Task: estimate the DFT (r2SCAN) result for K4BeO3 [P-1].
Answer: m*_DOS (electrons) 0.53 mₑ, effective density of states for electrons at T = 300 K 9.6e+18 cm^-3, energy separation between the two lowest conduction bands 2.11 eV, effective mass of a hole (m*h) 17 mₑ, valence-band density-of-states effective mass 15 mₑ and effective DOS Nv (T = 300 K) 1.4e+21 cm^-3

Task: estimate the r2SCAN+U+rVV10 result for the cesium manganese indium chloride CsMnInCl4 [P2_1/m].
Answer: m*_DOS (electrons) 2.4 mₑ, effective density of states for electrons at T = 300 K 9.6e+19 cm^-3, splitting between the lowest CB and the next like-spin CB 0.40 eV, effective mass of a hole (m*h) 1.6 mₑ, valence-band density-of-states effective mass 4.6 mₑ and effective DOS Nv (T = 300 K) 2.5e+20 cm^-3